First-principles data

An atomic Cl adsorbate on the (100)-oriented surface of Cu [Fm-3m] (non-reconstructed (9 -1 1) slab, steps ∥ [011], 11.4 Å terraces, 7.6 Å of step per Cl atom) was studied in PBEsol (remark: not checked against measurements), where its step binding energy (most stable step site vs. most stable terrace site, positive if the step is favored) equals 0.12 eV, its change in step line energy upon Cl segregation from the terrace to the step edge equals -16 meV/Å, its log10 enrichment factor of the preferred step site over the preferred terrace site from dilute-limit Boltzmann statistics at 25 °C equals 2.0, its log10 enrichment factor of the preferred step site over the preferred terrace site from dilute-limit Boltzmann statistics at 200 °C equals 1.3 and its log10 enrichment factor of the preferred step site over the preferred terrace site from dilute-limit Boltzmann statistics at 400 °C equals 0.9.